DFT results

According to HSE06 with spin–orbit coupling, In4SSe3 in P63mc has an equilibrium electron-hole pair density of the undoped crystal at 900 K of 8.7e+15 cm⁻³.